DFT results

tetragonal ordered Ta0.75Nb0.25C(1 1 0) slab (space group P4/mmm), slab thickness = 11.2 Å by PBE => work function 3.64 eV